{"compound": "the reaction Co(CO)4* → Co(CO)3* + CO* on Si-terminated CoSi2(111) precovered with 2.7 N(CH3)2 per nm²", "system": "1.12 nm² cell", "method": "harmonic transition-state theory on optB88-vdW//rev-vdW-DF2", "remark": "the same calculation in rev-vdW-DF2 missed its lab check on clean surfaces' barriers; may be too fast, as any rise to the separated fragments isn't counted", "log10 of the forward rate constant in s⁻¹ at 200 °C": 8.4, "log10 of the forward rate constant in s⁻¹ at 300 °C": 9.2, "log10 of the forward rate constant in s⁻¹ at 400 °C": 9.7, "log10 of the reactive sticking coefficient at 300 °C, neglecting site blocking by the layer": 0.0}
{"compound": "amorphous SiOₓ with x = 1.75 (modelled as Si40O70)", "system": "reaction Si-Si + HCl → Si-Cl + H-Si of one molecule with one Si-Si bond, at one 2.29 Å bond picked as typical, with the attacked Si bonded to 3 O and 1 Si, and the leaving Si to 3 O and 1 Si at angles of 108°, 109° and 111° to the bond", "method": "transition-state theory on r2SCAN+rVV10", "remark": "not checked against measurements; the glass is a bond-switching model; other bonds change too; no tunnelling or back reaction", "log10 of the frequency factor in s⁻¹ at 25 °C, zero-point term included": 11.8, "intrinsic rate constant at 400 °C with the molecule in place at the bond (log10 of the value in s⁻¹)": -3.6, "reaction rate per bond at 400 °C in equilibrium with a gas reservoir at 1 bar (log10 of the value in s⁻¹)": -7.0, "log10 of the frequency factor in s⁻¹ at 400 °C, zero-point term included": 11.9, "intrinsic rate constant at 900 °C with the molecule in place at the bond (log10 of the value in s⁻¹)": 3.0, "reaction rate per bond at 900 °C in equilibrium with a gas reservoir at 1 bar (log10 of the value in s⁻¹)": -1.5}
{"compound": "Cu", "space_group": "Fm3̄m, no. 225", "system": "decohesion at a (100) layer of yttrium atoms substituting for copper, 3.92 Y per nm² or 1 per 4 primitive cells of the plane, neutral cell, cut between atomic planes 1.79 Å apart", "method": "r2SCAN+rVV10 on r2SCAN geometries", "remark": "not checked against measurements", "energy per unit cross-sectional area to cleave into two relaxed surfaces [J m⁻²]": 2.71}
{"compound": "amorphous In-Ga-Zn-O (In:Ga:Zn = 5:1:6)", "system": "O atom (of those within 4 Å) whose 1s level changes most at an O vacancy (charge +2)", "method": "LAK with a full core hole on r2SCAN geometries", "remark": "such values missed their lab check; a learned potential made the glass; some sites aren't minima in HSE06; some sites include a lasting rearrangement of the glass", "photon energy at which the O K-edge absorption cross-section rises to 0.25 Mb (mean of 28 sites, 1 eV broadening, calibrated on the experimental ZnO peak) [eV]": 531.35, "lowest O K-edge XAS onset energy among 28 sites (at a cross section of 0.25 Mb, broadened by 1 eV, aligned to the experimental ZnO peak) [eV]": 530.26, "28-site maximum of the O K-shell photoabsorption threshold Eth (0.25 Mb crossing, 1 eV smearing, calibrated to the experimental ZnO peak position) [eV]": 532.18, "1σ dispersion in the onset position of the oxygen K absorption edge over 28 sites [eV]": 0.50, "mean E_onset at the O K edge (3 sites bonded to 2 In + 1 Zn, threshold 0.25 Mb, broadening 1 eV, calibrated to expt. ZnO peak) [eV]": 530.93, "mean O K-edge absorption onset over the 3 sites bonded to 4 In (cross-section threshold 0.25 Mb, 1 eV broadening, calibrated to the measured ZnO peak) [eV]": 530.88}
{"compound": "titanium silicide TiSi₂", "space_group": "Fddd, no. 70", "system": "unsupported 0.87-nm-thick nanosheet with (111) faces, made, with a the shortest axis and c the longest, 14 atomic layers, both faces Si-terminated and cut 0.28 Å above the next Si layer, with 4.4 N atoms/nm² adsorbed in an ordered layer on the top face, 300 K, current along [1-10]", "method": "RPBE on rescaled r2SCAN geometries", "remark": "not checked against measurements", "ballistic conductance normalised to width [G₀/nm]": 4.71, "ballistic Landauer conductance per cross-sectional area G/A [×10¹⁵ S/m²]": 0.416, "Sharvin conductance per unit area relative to the bulk value": 0.678, "electrical conductivity normalized to the bulk value for the same constant relaxation time": 0.321}
{"compound": "amorphous InGaZnO4 of low density (5.53 g/cm³)", "system": "O atom (of a hydroxyl; neighbours Ga at 1.94 Å (which has 4 O), Zn at 2.08 Å (4 O), Zn at 2.11 Å (4 O); H at 0.986 Å; 0.99 Å from the defect) at interstitial H (charge +1; as a hydroxyl; nearest metals Zn at 2.5 Å, Ga at 2.5 Å, Zn at 2.5 Å, Ga at 2.7 Å and Zn at 3.0 Å), 1 eV broadening, energy scale calibrated to ZnO's measured peak", "method": "r2SCAN with half a core hole", "remark": "not checked against measurements; a learned potential made the glass", "height of the only peak in the O K-edge absorption cross-section [Mb]": 1.62}
{"compound": "outward diffusion of N at the Co/Si-terminated CoSi(100) surface", "system": "1.3 N atoms/nm², from its most stable site up to 2.15 Å deep to that on the surface", "method": "RPBE on rescaled rev-vdW-DF2 geometries", "remark": "not checked against measurements", "overall barrier height excluding zero-point energy [eV]": 0.51}
{"compound": "bond scission in adsorbed CH₂NH₂ yielding CH₂NH* + H* on the Ni/Si termination of NiSi(010) (Miller indices for b < a < c)", "method": "RPBE//rev-vdW-DF2", "activation barrier relative to the adsorbed reactant [eV]": 0.99}